{"formula": "reaction InF2(OH)(g) + e⁻ → InF2⁻(g) + OH(g)", "xc": "r2SCAN-D4//ωB97X-D3(BJ)", "remark": "not checked against measurements", "thermochemical threshold energy at 0 K [eV]": 0.21}
{"formula": "amorphous In-Ga-Zn oxide (In:Ga:Zn = 1:1:4)", "case": "O atom (bonded to 1 In, 2 Ga and 1 Zn at 1.91 to 2.31 Å), defect-free, quenched sample 2", "xc": "r²SCAN", "remark": "such values missed their lab check; a learned potential made the glass", "quadrupole coupling C_Q of ¹⁷O [MHz]": -2.70, "field-gradient asymmetry η": 0.80}
{"formula": "amorphous Al2O3 with F (rearranged, 0.9 O replaced per nm², 2 F added per O removed)", "case": "reaction O(surface) + 2 HF(g) → 2 F(surface) + H2O(g), periodic surface cell, 1.11 nm² in area", "xc": "r2SCAN+rVV10", "remark": "not checked against measurements; one patch of a glass that a learned potential made", "mean reaction energy (from zero up to this coverage) [eV]": -1.57}
{"formula": "fourth transition state in the aqueous cleavage of the Si-O bond of SiF3-OAs(OH)2 (a cluster model of arsenic-doped oxide) by H3PO4", "case": "3 further explicit waters, etchant at 1 mol/L, associative path; at this point: Si-O breaks", "xc": "B3LYP-D4/C-PCM", "Si-O distance (bond to the leaving group) [Å]": 2.866, "magnitude of the imaginary frequency [cm-1]": 64}
{"formula": "wurtzite GaN", "sg": "P63mc", "case": "Ga on N's site, net spin 1 μB at charge +3 and 2 μB at charge +2, in a metastable form at charge +2", "xc": "r2SCAN + one-dimensional multiphonon theory with HSE06 coupling", "remark": "one charge is never the lowest (negative U); a lower electronic state was found; one vibration describes it poorly; the carrier changes its orbital on the way; the repulsion is overstated; such values missed their lab check badly, and real capture can be far faster", "direct multiphonon capture cross-section at 300 K (hole capture at charge +2) [cm²]": 4.3e-19}
{"formula": "aluminum chloride (AlCl3)", "sg": "C2/m, monoclinic", "xc": "r2SCAN+rVV10//rev-vdW-DF2", "remark": "not checked against measurements", "harmonic free energy of formation at 200 °C (from solid Al and Cl2 gas at 1 bar) [eV/atom]": -1.532, "harmonic free energy of formation at 300 °C (from solid Al and Cl2 gas at 1 bar) [eV/atom]": -1.470, "harmonic free energy of formation at 400 °C (from solid Al and Cl2 gas at 1 bar) [eV/atom]": -1.408}
{"formula": "t-Te", "case": "chlorine at a substitutional site", "xc": "HSE", "distance from the Cl atom to its nearest neighbour, Te (charge +1) [Å]": 2.70, "displacement of the Cl atom from the lattice site (charge +1) [Å]": 0.72, "distance from the Cl atom to its nearest neighbour, Te (charge 0) [Å]": 2.50, "displacement of the Cl atom from the lattice site (charge 0) [Å]": 0.66, "distance from the Cl atom to its nearest neighbour, Te (charge -1) [Å]": 2.47, "displacement of the Cl atom from the lattice site (charge -1) [Å]": 0.81}
{"formula": "CH3I* → CH3* + I* on Al/Sc-terminated Al3Sc(111)", "xc": "optB88-vdW//rev-vdW-DF2", "remark": "the same calculation in rev-vdW-DF2 missed its lab check", "activation barrier from the adsorbed reactant [eV]": 0.64, "energy of the transition state relative to the gas-phase reactant [eV]": -0.17}
{"formula": "amorphous In-Ga oxide (In:Ga = 1:5)", "case": "O atom (bonded to 1 In and 2 Ga at 1.85 to 2.42 Å), defect-free, quenched sample 1", "xc": "HSE06 on r2SCAN geometries", "remark": "such values missed their lab check; a learned potential made the glass; the sign means little, as η is near 1", "quadrupole coupling C_Q of ¹⁷O [MHz]": -3.56}
{"formula": "homogeneous gas reaction in which Ir(CH2CHCH2)(CO)3 oxidatively adds H2O to afford IrH(CH2CHCH2)(OH)(CO)3", "xc": "ωB97X-D3(BJ)", "reaction entropy at 298 K and 1 bar [J/(mol K)]": -137.6, "zero-point contribution to the reaction enthalpy [kJ/mol]": 1.9}
{"formula": "gas-phase reaction MoO2(acac)2 → MoO(acac)2 + O", "case": "acac: acetylacetonate", "xc": "r2SCAN-D4//PBE0-D3(BJ)", "remark": "not checked against measurements; a ground state's spin is unsure", "reaction enthalpy at 298 K [kJ/mol]": 581.7}
{"formula": "hydroxylated monoclinic HfO2(-111), with 2.3 terminal OH and 2.3 bridging OH per nm²", "case": "band of the bend of OH bonded to two Hf (mixed with the Hf-O stretch of OH bonded to two Hf; the 4th highest in wavenumber of 5 such; one mode per cell) at the reacting site before the step O-H* + O-HfCl3* → (O)2HfCl2* + HCl (earlier: HfCl4 binds at O-H and loses Cl as HCl), 1.3 nm² cell", "xc": "r2SCAN+rVV10", "remark": "less sure, as it couples to atoms that were held", "share of the named motion in the band [%]": 50}
{"formula": "the reaction Al(CH2CHCH2)Cl2* → Al(CH2CHCH2)Cl* + Cl* on Al/Ni-terminated NiAl(110)", "xc": "optB88-vdW//rev-vdW-DF2", "remark": "this method puts whole depositions too far uphill", "reaction energy (each species adsorbed separately) [eV]": 0.40}
{"formula": "an As dangling bond (backed by one Al, one Ga and one In) with added H near the interface of Al2O3 on As-terminated In0.5Ga0.5As(001)", "case": "1.1 Å into the In0.5Ga0.5As from interface 1, the upper As-terminated (001) face of In0.5Ga0.5As against Al2O3", "xc": "HSE", "remark": "one site in one model; a lower structure may be missing; not checked against measurements", "binding energy (positive if bound) relative to interstitial H 9.1 Å into the In0.5Ga0.5As (Fermi level at the VBM of In0.5Ga0.5As) [eV]": 0.59, "binding energy (positive if bound) relative to interstitial H 9.1 Å into the In0.5Ga0.5As (Fermi level at mid-gap of In0.5Ga0.5As) [eV]": 1.11, "binding energy (positive if bound) relative to interstitial H 9.1 Å into the In0.5Ga0.5As (Fermi level at the CBM of In0.5Ga0.5As) [eV]": 1.63}
{"formula": "amorphous indium-gallium oxide (1:2 In:Ga)", "case": "In atom (neighbours O at 2.12, 2.16, 2.17, 2.20, 2.21 and 2.23 Å; nearest metal Ga at 2.91 Å; 4.23 Å from the defect) at an O vacancy (charge +1; the missing O was bonded to 1 In and 2 Ga; nearest metals Ga at 1.8 Å, Ga at 2.0 Å, In at 2.3 Å, In at 3.3 Å and Ga at 3.5 Å)", "xc": "HSE06 on r2SCAN geometries", "remark": "a learned potential made the glass; it may ionize in a larger cell; this form is never the stable one in HSE06", "net s spin on the atom (in its PAW sphere) [electrons]": 0.005, "net p spin on the atom (in its PAW sphere) [electrons]": 0.001, "net d spin on the atom (in its PAW sphere) [electrons]": 0.001}
{"formula": "gallium phosphide (GaP)", "sg": "F-43m, cubic", "case": "APB on (110), hole-doped to 2×10²⁰ free carriers/cm³, after lateral sliding from ideal registry", "xc": "r²SCAN", "expansion normal to the fault [Å]": 0.01}
{"formula": "(11-21) twin–matrix interface in WC-type WC", "xc": "r²SCAN", "radius of the largest interstitial hole, to the nearest nucleus [Å]": 1.84}
{"formula": "amorphous phase of In-Ga-Zn-O with 1:4:1 cation stoichiometry", "case": "O atom (neighbours Ga at 1.84 Å (which has 4 O), Ga at 1.89 Å (3 O), Zn at 2.14 Å (4 O), Zn at 2.24 Å (5 O); 5.15 Å from the defect) at an O vacancy holding one H (charge 0; as H on metal; the missing O was bonded to 1 In and 3 Ga; nearest metals Ga at 1.8 Å, Ga at 2.0 Å, Ga at 2.4 Å, In at 2.5 Å and Ga at 3.3 Å)", "xc": "HSE06 on r2SCAN geometries", "remark": "not checked against measurements; a learned potential made the glass; this form is never the stable one in HSE06", "isotropic ¹⁷O hyperfine coupling [MHz]": -37.7, "principal ¹⁷O hyperfine value (smallest in size) [MHz]": -27.4, "principal ¹⁷O hyperfine value (middle in size) [MHz]": -27.9, "principal ¹⁷O hyperfine value (largest in size) [MHz]": -58.0}
{"formula": "CoSi2", "sg": "Fm-3m", "case": "B on Si's site", "xc": "r²SCAN", "relaxation volume (192-site supercell) [Å³]": -6.2, "distance from the defect atom to the nearest Co atom [Å]": 1.98, "displacement of the B defect atom from the center of its site [Å]": 0.51, "Bader charge of the B defect atom [e]": -0.28}
{"formula": "otherwise H-covered Ge(110)", "case": "band of the bend of GeH bonded to three Ge (2 modes per cell) at the reacting site before the step GeH4(g) → GeH3* + H* (at two bonded surface atoms (bare Ge and bare Ge)), 1.4 nm² cell", "xc": "r2SCAN+rVV10", "remark": "not checked against measurements; this method's intensities are noisy on Si and Ge, and weak ones by twofold or more", "infrared intensity (per cell, field normal to the surface) [km/mol]": 0.6}
{"formula": "N-doped amorphous Ga-Zn-O (one N_O, Ga:Zn = 5:1)", "case": "O site originally coordinated by two Ga (1.81, 1.84 Å) and one Zn (2.08 Å), Fermi level at the CBM, referenced to ½N2 and ½O2", "xc": "HSE", "remark": "a learned potential made the glass; not checked against measurements, and a related check on crystals missed; a single hole may be bound too weakly; one site in one model", "formation energy (charge 0) [eV]": 4.72}
{"formula": "(1 1 12)[1-10] symmetric tilt grain boundary in WSi2 with the C11b structure", "xc": "RPBE", "remark": "not checked against measurements", "grain boundary energy [J/m²]": 2.380}
{"formula": "OH-terminated m-ZrO2(-111) (4.5 bridging OH nm⁻²)", "case": "surface O atom (bonded to 3 Zr, and to Hf of the adsorbate; 0.7 Å below the adsorbate-free surface's top heavy atom) beside intact adsorbed HfCl4, coverage = 0.75/nm2", "xc": "PBEsol ΔSCF on r2SCAN+rVV10 geometries", "remark": "its lab check passed, but had no case like this; a bond of the surface opens", "core-level O 1s binding energy (from the vacuum level of the adsorbate-free surface, calibrated to one measured line) [eV]": 535.09, "core-level O 1s binding-energy shift (relative to the substrate's own line) [eV]": 0.26}
{"formula": "HfO2/SiO2 on strained Si0.75Ge0.25(001) with the in-plane lattice constant of Si", "case": "Si atom (bonded to 2 Si at 2.34 Å and 2 Ge at 2.38 to 2.39 Å; 3.3 Å from the defect's centre; 7.2 Å into the Si0.75Ge0.25 from the Si0.75Ge0.25/SiO2 interface at the channel's upper face) at interstitial H (charge +1; 6.6 Å into the Si0.75Ge0.25 from the Si0.75Ge0.25/SiO2 interface at the channel's lower face) in a stack", "xc": "HSE06 ΔSCF", "remark": "atoms' shifts narrowly missed their lab check; one small model of the interface; the alloy is an ordered stand-in; the frozen core made Si's shifts 12% too large in test molecules", "core-level Si 2p binding-energy shift (relative to the mean line inside the Si0.75Ge0.25 without the defect) [eV]": 0.38}